(100) HfF₄, reaction Hf(PMe3)2* + 4 F* → Hf vacancy + HfF4(PMe3)2(g) at a top Hf atom (originally bonded to 6 F), 1.52 nm^2 surface supercell / HSE06-D3(BJ)//r²SCAN+rVV10 (remark: not checked against measurements; a state may be metastable) / desorption energy of the etching product 3.64 eV
β-ZrF₄(1̄11) slab, reaction Zr(CH3)* + 3 F* → Zr vacancy + ZrF3(CH3)(g) at a top Zr atom (originally bonded to 6 F), 1.80 nm^2 surface supercell / r²SCAN+rVV10 (remark: not checked against measurements) / desorption energy of the etching product 2.63 eV
amorphous HfO₂ surface with an F coverage of 6.7 nm⁻², reaction HfCl* + 3 F* → Hf vacancy + HfF3Cl(g) at a top Hf atom (originally bonded to 5 F and 1 O), 1.19 nm^2 surface supercell / rev-vdW-DF2//r²SCAN+rVV10 (remark: not checked against measurements; one patch of a glass that a learned potential made; the surface is metastable, as it has a lower form) / desorption energy of the etching product 3.36 eV
HfF4(100), reaction Hf(C2H5)* + 3 F* → Hf vacancy + HfF3(C2H5)(g) at a top Hf atom (originally bonded to 6 F), 1.52 nm² cell / rev-vdW-DF2//r²SCAN+rVV10 (remark: not checked against measurements) / desorption energy of the etching product 2.75 eV
alpha-AlF₃(112̄0), reaction Al(hfac)2* + F* → Al vacancy + AlF(hfac)2(g) at a top Al atom (originally bonded to 5 F), 1.39 nm^2 surface supercell / HSE06-D3(BJ)//r²SCAN+rVV10 (remark: not checked against measurements; a state may be metastable) / desorption energy of the etching product 4.38 eV
In₂O₃(111) (bixbyite, Ia-3, fluorinated surface, 3.4 F/nm²), reaction In(hfac)2* + F* → In vacancy + InF(hfac)2(g) at a top In atom (originally bonded to 3 O and 3 F), 1.78 nm^2 surface supercell / RPBE//r²SCAN+rVV10 (remark: not checked against measurements; a state may be metastable) / desorption energy of the etching product -0.09 eV
amorphous Al₂O₃ at zero adsorbate coverage, reaction Al(acac)3* + 3 H* (on O) → Al vacancy holding 3 H + Al(acac)3(g) at a top Al atom (originally bonded to 3 O), 1.11 nm^2 surface supercell / HSE06-D3(BJ)//r²SCAN+rVV10 (remark: not checked against measurements; crowded by its periodic images; one patch of a glass that a learned potential made) / desorption energy of the etching product 2.65 eV
fluorinated m-HfO₂(1̄11) with 18.3 F/nm², reaction Hf(acac)3* + F* → Hf vacancy + HfF(acac)3(g) at a top Hf atom (originally bonded to already come out onto the surface, 6.3 Å from its site, and has 6 F), rebuilt surface, 1.31 nm² simulation cell / ωB97M-V//r²SCAN+rVV10 (remark: not checked against measurements; crowded by its periodic images; the surface has many rebuilt forms, and lower ones may exist; the surface is metastable, as it has a lower form) / desorption energy of the etching product 4.63 eV
bare (101̄0) face of hexagonal wurtzite ZnO, reaction ZnCl2(NMe3)2* + 2 H* (on O) → Zn vacancy holding 2 H + ZnCl2(NMe3)2(g) at a top Zn atom (originally bonded to 3 O), 1.34 nm^2 surface supercell / rev-vdW-DF2//r²SCAN+rVV10 (remark: not checked against measurements; a state may be metastable) / desorption energy of the etching product 2.29 eV
NiCl2(10-14), reaction Ni(CF3COO)2* → Ni vacancy + Ni(CF3COO)2(g) at a top Ni atom (originally bonded to 5 Cl), 1.44 nm² cell / r²SCAN+rVV10 (remark: not checked against measurements; another spin state is close in energy) / desorption energy of the etching product 3.33 eV
fluorinated beta-Ga₂O₃(010), 11.6 F/nm², reaction Ga(acac)3* → Ga vacancy + Ga(acac)3(g) at a top Ga atom (originally bonded to 3 F and 2 O), 1.37 nm^2 surface supercell / ωB97M-V//r²SCAN+rVV10 (remark: not checked against measurements; a state may be metastable; crowded by its periodic images; the surface is metastable, as it has a lower form) / desorption energy of the etching product 4.69 eV
(101̄4) CoCl₂, reaction Co(HCOO)* + Cl* → Co vacancy + CoCl(HCOO)(g) at a top Co atom (originally bonded to 5 Cl), 1.49 nm^2 surface supercell / ωB97M-V//r²SCAN+rVV10 (remark: not checked against measurements) / desorption energy of the etching product 3.10 eV